DFT results

GGA-PBEsol gives orthorhombic NaCaClBr2 (space group #63) (remark: without LO-TO splitting) a highest zone-center phonon frequency of 235 cm-1.

SevenNet-l3i5 (machine-learned potential) predicts that tetragonal Ru2CoNiAl4 (space group #139) (remark: without LO-TO splitting) has a highest zone-center phonon frequency of 334 cm-1.

MEAM (force field) gives rhombohedral Pt3Cu4 (space group #160) (remark: without LO-TO splitting) a highest zone-center phonon frequency of 210 cm-1.

SevenNet-l3i5 (machine-learned potential) gives tetragonal Sn2HgS3 (space group #139) (remark: without LO-TO splitting) a highest zone-center phonon frequency of 223 cm-1.

SevenNet-0 (machine-learned potential) predicts that CaPdMnGe2 (space group I-4m2) (remark: without LO-TO splitting) has a highest zone-center phonon frequency of 190 cm-1.

GGA-PBEsol predicts that orthorhombic Ca2MgS3 (space group #71) (remark: without LO-TO splitting) has a highest zone-center phonon frequency of 279 cm-1.

GGA-PBEsol gives tetragonal CaMnRuSi2 (space group #119) (remark: without LO-TO splitting) a highest zone-center phonon frequency of 384 cm-1.

PET-OMat-S (machine-learned potential) predicts that hexagonal Zr3RhCo2Ga3 (space group #189) (remark: without LO-TO splitting) has a highest zone-center phonon frequency of 242 cm-1.

MEAM (force field) predicts that tetragonal Fe5CoNi4 (space group #83) (remark: doubtful: it relaxed to a cell whose proportions differ from the given one's by over 8%; without LO-TO splitting) has a highest zone-center phonon frequency of 285 cm-1.

PET-OMat-S (machine-learned potential) gives tetragonal Au2GaSb (space group #122) (remark: without LO-TO splitting) a highest zone-center phonon frequency of 210 cm-1.

GGA-PBEsol predicts that V5Cr4 (space group I4/mmm) (remark: without LO-TO splitting) has a highest zone-center phonon frequency of 314 cm-1.

GGA-PBEsol gives Zr4N3 (space group I4/mmm) (remark: without LO-TO splitting) a highest zone-center phonon frequency of 572 cm-1.